Simulation summary

| formula | functional | volume [Å³ per atom] |
|---|---|---|
| double perovskite RuGdSr₂O₆ | DFT (r2SCAN) | 14 |